Within r2SCAN, NbVN₂ (space group P-62m) (remark: doubtful: it includes the strain energy of another functional's geometry) is found to have an energy relative to the P-6 order of -12.13 meV/atom.
Within LDA, Zr₆BSnSi (space group P-62m) (remark: doubtful: it includes the strain energy of another functional's geometry) is found to have an energy relative to the P-6 order of 7.644 meV/atom.
Within PW91, Pd₆Si₂Ge (space group P-62m) (remark: doubtful: it includes the strain energy of another functional's geometry) is found to have an energy relative to the P-6 order of 33.47 meV/atom.